Calculated properties

The (010) face of SnMoO4F2 (P-1, #2) was studied in r2SCAN+rVV10, where its semilocal ionisation energy equals 9.65 eV and its semilocal electron affinity equals 6.53 eV.
ZnInGeAs3 (Cm, #8) was studied in r2SCAN+rVV10, where its net magnetic moment equals 0.00 μB per atom.
An isolated Sn solute atom in WMo (Cmmm, #65) was studied in DFT-r2SCAN, where its heat of solution of Sn equals 1.16 eV, its heat of solution of Sn at saturation equals 1.16 eV, its change of volume by one atom of Sn equals 3.7 Å³ and its binding energy of Sn with a vacancy equals 0.88 eV.
BiTa3Te5 (Cm, #8) was studied in r2SCAN+D4, where its mean surface energy of the equilibrium shape equals 0.35 J/m², its share of the equilibrium shape on its main form of face equals 51 %, its flatness of the equilibrium shape equals 2.66, its elongation of the equilibrium shape equals 1.09, its sphericity of the equilibrium shape equals 0.77 and its formation energy of a 5 nm particle equals -0.206 eV per atom.
WTeSe (Pnnm) was studied in DFT-r2SCAN, where its formation energy equals -0.34 eV per atom.
La2Ce2O7 (Fd-3m) was studied in DFT-r2SCAN, where its formation energy equals -3.69 eV per atom.
V4Pd2C3 (P-3m1, #164) was studied in DFT-r2SCAN, where its density equals 7.67 g/cm³, its energy above competing phases equals 45 meV/atom, its cohesive energy equals 6.01 eV/atom and its states at Fermi level equals 0.61 per eV per atom.
Within DFT-r2SCAN, the (0001) surface of Li3Ga5N6 (R3m) (remark: may be polar) is found to have a surface energy of 0.95 J/m².